Calculated properties

Within rev-vdW-DF2, the reaction Ru(CH3C(O)CHC(CH2)O)(acac)* → Ru(acac)* + CH3C(O)CHC(CH2)O* on Ru(10-15) (acac: acetylacetonate) (remark: this method missed its lab check) is found to have an activation energy from the adsorbed reactant of 1.06 eV.
Within r2SCAN+rVV10//rev-vdW-DF2, AlO* → Al* + O* on Mo(110) (remark: the same calculation in rev-vdW-DF2 missed its lab check; the saddle has no imaginary mode on a rigid slab) is found to have an activation energy from the adsorbed reactant of 0.23 eV.
the elementary step C2H4* + * → CH2CH* + H* on Rh(111) was studied in rev-vdW-DF2 (remark: this method missed its lab check), where its activation energy from the adsorbed reactant equals 0.45 eV and its saddle-point energy with respect to the gaseous reactant equals -0.81 eV.
Within rev-vdW-DF2, CHCHCHCHC(ads) → CHCHCHC(ads) + CH(ads) on Ir(111) (remark: this method missed its lab check) is found to have an activation energy from the adsorbed reactant of 1.13 eV.